First-principles data

Task: estimate the PET-OMat-S (machine-learned potential) result for Ga5NiPdSr (Imm2).
Answer: E_f -0.47 eV/atom

Task: estimate the r2SCAN meta-GGA result for the Hf_Ti defect in K2S3Ti (C2/c) (on 1 of 4 sublattice sites).
Answer: lattice parameter a 11.80 angstrom, b 8.345 angstrom, unit cell dimension c 6.611 angstrom, ⟨d⟩ from the doped site to its 5 NNs 2.462 angstrom and volume change per atom 1.966 %